Computed values

r2SCAN meta-GGA gives dilute O_{B} in hexagonal hafnium diboride a solution enthalpy at the solid solubility limit of 6.04 eV and a change in volume on solute incorporation of 5.6 Å³ per solute atom.

r2SCAN meta-GGA gives dilute-limit Sn incorporation in TiNiSi-type MnCoGe (remark: it replaces Ge) a solution enthalpy at the solid solubility limit of 1.19 eV and a change in volume on solute incorporation of 8.0 Å³ per solute atom.

r2SCAN meta-GGA gives dilute O_{C} in Ta4AlC3 MAX phase a solution enthalpy at the solid solubility limit of 3.09 eV and a change in volume on solute incorporation of 1.0 Å³ per solute atom.

r2SCAN meta-GGA predicts that a dilute Si solute in Nb3B3C [Cmcm] (remark: it replaces B) has a solution enthalpy at the solid solubility limit of 1.33 eV and a change in volume on solute incorporation of 7.3 Å³ per solute atom.